First-principles data

Within r2SCAN, Cs₈Mg₃Zn₉Te₁₆ (P2) is found to have a formation energy from the elements of -1.0 eV/atom.

The (001) face of BaScSb (P4/nmm) was studied in r²SCAN+rVV10, where its electron work function equals 2.2 eV.

Within r2SCAN, delafossite CuAlO₂ (R-3m) is found to have a Debye average elastic wave velocity (vm) of 4.48 km/s, a highest acoustic velocity v_max over all propagation directions of 10.79 km/s, a slowest speed of sound in any crystal direction of 2.85 km/s, a characteristic acoustic impedance of the polycrystalline material of 39.7 MRayl and a minimum lattice thermal conductivity at 300 K (Cahill model) of 1.45 W/m-K.

Si₂Te₃ (C2/c) was studied in perturbation theory (r²SCAN), where its high-frequency dielectric constant used as input to AMSET equals 7.5.